Computed values

Calculations on ordered KI0.5Cl0.5 [P4/mmm, No. 123] with LDA yield an elastic Debye temperature of 177.6 K.
With PBEsol, we obtain for SnGe3C2 [P3m1] an elastic Debye temperature of 397.8 K.
With r2SCAN, we obtain for Mg6Se2STe3 [P31m, No. 157] an elastic Debye temperature of 233.4 K.
Calculations on Cd3Al2GaBi3Te3 [Cm, No. 8] with r2SCAN yield an elastic Debye temperature of 184.7 K.